{"compound": "monoclinic GdBi₇In₈S₂₄", "space_group": "#8", "method": "r2SCAN+rVV10", "density ρ [g/cm3]": 5.53, "energy relative to competing phases [meV/atom]": 34, "cohesive energy [eV per atom]": 3.62}
{"compound": "monoclinic Mg₃Al₂Si₃N₈", "space_group": "#4", "method": "r2SCAN+rVV10", "density ρ [g/cm3]": 3.19, "energy relative to competing phases [meV/atom]": 69, "cohesive energy [eV per atom]": 5.53}
{"compound": "monoclinic B₂SO₆", "space_group": "#14", "method": "r2SCAN+rVV10", "density ρ [g/cm3]": 2.38, "energy relative to competing phases [meV/atom]": 34, "cohesive energy [eV per atom]": 5.61}
{"compound": "monoclinic LiMo₃B₈", "space_group": "#12", "method": "r2SCAN meta-GGA", "density ρ [g/cm3]": 6.21, "energy relative to competing phases [meV/atom]": 24, "cohesive energy [eV per atom]": 6.06, "density of states at the Fermi level [per eV per atom]": 0.34}
{"compound": "monoclinic Ca₇Cu₁₆NiO₃₂", "space_group": "#3", "method": "HSEsol", "density ρ [g/cm3]": 5.31, "energy relative to competing phases [meV/atom]": 33}
{"compound": "BiZr3N2", "space_group": "P63/mmc", "method": "r2SCAN meta-GGA", "density ρ [g/cm3]": 8.86, "energy relative to competing phases [meV/atom]": 159, "cohesive energy [eV per atom]": 6.12, "density of states at the Fermi level [per eV per atom]": 0.38}
{"compound": "hexagonal SnTa₄O₁₁", "space_group": "#182", "method": "r2SCAN meta-GGA", "density ρ [g/cm3]": 8.08, "energy relative to competing phases [meV/atom]": 17, "cohesive energy [eV per atom]": 7.02}
{"compound": "orthorhombic PbZnO₂", "space_group": "#58", "method": "r2SCAN meta-GGA", "density ρ [g/cm3]": 7.01, "cohesive energy [eV per atom]": 3.88}
{"compound": "orthorhombic Nd₂PmPa₃O₁₂", "space_group": "#70", "method": "r2SCAN meta-GGA", "density ρ [g/cm3]": 8.95, "energy relative to competing phases [meV/atom]": 22}
{"compound": "hexagonal Rb₂AlO(BO₃)", "space_group": "#174", "method": "r2SCAN meta-GGA", "density ρ [g/cm3]": 3.08, "cohesive energy [eV per atom]": 5.32}
{"compound": "orthorhombic ordered GaSb₀.₅As₀.₅", "space_group": "#26", "method": "r2SCAN meta-GGA", "density ρ [g/cm3]": 5.43, "energy relative to competing phases [meV/atom]": 36, "cohesive energy [eV per atom]": 3.07}
{"compound": "BaLaPd4GeSi3", "space_group": "P4/mmm", "method": "r2SCAN meta-GGA", "density ρ [g/cm3]": 7.11, "energy relative to competing phases [meV/atom]": 36, "cohesive energy [eV per atom]": 4.84, "density of states at the Fermi level [per eV per atom]": 0.49}